Computed values

r2SCAN+rVV10 run on La5Sb4P (space group I4/m) finished: D_calc = 6.04 g cm⁻³, energy relative to competing phases = 31 meV per atom, atomisation energy per atom = 5.14 eV per atom, DOS at E_F = 0.07 per eV per atom
r2SCAN+rVV10 run on AlSiO2(BO3) (space group P-1, No. 2) finished: D_calc = 3.08 g cm⁻³, atomisation energy per atom = 6.61 eV per atom
r2SCAN+U run on spinel Cu2GeO4 (space group I41/amd) finished: D_calc = 5.88 g cm⁻³, energy relative to competing phases = 16 meV per atom
DFT-r2SCAN run on Mn2NiAl3 (space group P4/mmm, No. 123) finished: D_calc = 5.28 g cm⁻³, atomisation energy per atom = 4.08 eV per atom, DOS at E_F = 0.458 per eV per atom
DFT-r2SCAN run on AuGeN (space group P21/m, No. 11) finished: D_calc = 10.42 g cm⁻³, atomisation energy per atom = 4.08 eV per atom, DOS at E_F = 0.123 per eV per atom
r2SCAN+rVV10 run on GaReI6 (space group P-1, No. 2) finished: D_calc = 5.49 g cm⁻³, energy relative to competing phases = 118 meV per atom, atomisation energy per atom = 2.66 eV per atom
DFT-r2SCAN run on AuScO (space group P-1, No. 2) finished: D_calc = 9.68 g cm⁻³, energy relative to competing phases = 99 meV per atom, atomisation energy per atom = 5.78 eV per atom, DOS at E_F = 0.19 per eV per atom
r2SCAN+rVV10 run on Ag2TiSnO6 (space group P2/m, No. 10) finished: D_calc = 6.43 g cm⁻³, energy relative to competing phases = 31 meV per atom, atomisation energy per atom = 4.83 eV per atom, DOS at E_F = 0.21 per eV per atom